Calculated properties

interstitial H in amorphous In-Ga oxide (In:Ga = 1:2) (180-atom sample no. 1) was studied in DD-PBE0 + transition-state theory with r2SCAN prefactors (remark: a learned potential made the glass; the activation energy is too high, to judge by measurements), where its log10(D [cm²/s]) (q = +1, T = 100 °C) equals -19.2, its log10(D [cm²/s]) (q = +1, T = 200 °C) equals -15.6, its log10(D [cm²/s]) (q = +1, T = 300 °C) equals -13.2 and its log10(D [cm²/s]) (q = +1, T = 400 °C) equals -11.5. Within HSE06, W on Hf's site in HfZrO4 in Pc (polar orthorhombic phase, Hf and Zr in alternate (001) planes, charge 0, spin 1, about C1 symmetry, nucleus: O with 1 W at 2.04 Å, 1 Hf at 2.13 Å and 1 Zr at 2.16 Å, 2.04 Å from the atom with the most spin) is found to have an isotropic part of the ¹⁷O hyperfine tensor of 2.14 MHz, an axial component of the ¹⁷O hyperfine tensor, (A∥ − A_iso)/2 of 2.39 MHz, an oxygen-17 quadrupole coupling constant (QCC) of 2.88 MHz, an asymmetry of the EFG tensor of 0.84, a spin-up minus spin-down electron count in the atom's Voronoi cell of 0.075 electrons and an integrated s spin density inside the atomic PAW sphere of -0.001 electrons.